Calculated properties

r2SCAN+rVV10 run on Bi2Te2S [Pnma] finished: formation energy = -0.28 eV atom⁻¹
r²SCAN run on Zr5HfN4 [C2/m] finished: formation energy = -1.57 eV atom⁻¹